Crystal & Symmetry & System & Functional & Remark & Surface energy [J/m2] \\
\hline
CaSrO$_2$(11$\bar{2}$0) surface & P$\bar{6}$m2 & 6.8-Å-thick slab & GGA-PBE & doubtful: it includes the strain energy of another functional's geometry & 1.01 \\
MoNbZr$_2$C$_4$(010) surface & C2/m & 6.4-Å-thick slab & MACE-MPA-0 (machine-learned potential) & - & 2.64 \\